Task: estimate the DFT (PBE) result for Ga2InN3 [I-4m2, no. 119] (+2% strain along [001], no Poisson relaxation).
Answer: m_e* 0.05 m₀